First-principles data

Rb6Te5Se in P31m by PBEsol (remark: doubtful: the cell and its end members may not have kept one structure) => mixing enthalpy with respect to P-62m RbSe and P-62m RbTe 2.815 meV per atom
Rb3Te2Se in P3, #143 by vdW-DF2 (remark: doubtful: the cell and its end members may not have kept one structure) => mixing enthalpy with respect to P-62m RbSe and P-62m RbTe 5.295 meV per atom